Computed values

V2CoPd9 (space group P4/mmm) | PET-OMat-S (machine-learned potential) | C44: 103.6 GPa | Poisson's ratio νH in the Hill approximation: 0.300 | aggregate compressional wave velocity VP: 5.013 km s⁻¹ | vt (polycrystal): 2.678 km s⁻¹ | Debye temperature (elastic): 364.0 K